aminated monoclinic HfO2(001), with 3.8 bridging NH2 and 3.8 bridging OH per nm², N atom (bonded to 2 H and N, and to Hf of the surface; donating an H bond to O) of intact adsorbed N2H4, coverage 0.95 per nm²; r2SCAN+rVV10 (remark: the surface is metastable, as it has a lower form); N–H bond length: 1.02 Å; bonded N–N distance: 1.43 Å; adsorbate–surface N–Hf bond length: 2.44 Å; H···O hydrogen-bond length (as donor): 2.20 Å; perpendicular height above the outermost heavy atom of the adsorbate-free substrate: 1.0 Å